Calculated properties

DFT-LDA gives Ni₂GeSi in Pmn2₁, no. 31 a N(E) within ~0.2 eV of E_F of 0.247 states/eV per atom. DFT-LDA predicts that NbMoN₂ in Pmm2, no. 25 has a N(E) within ~0.2 eV of E_F of 0.382 states/eV per atom and a mean Fermi speed of 4.675 10⁵ m/s.